| Crystal | Space group | Case | Functional | Volume that one added Ni atom takes up [Å³] | Change of the cell's net moment with one Ni atom added [μB] |
|---|---|---|---|---|---|
| BaLa8CoSi6O26 | P3 | Ni interstitial (Ni_i) | DFT (r2SCAN) | 22.7 | 0.75 |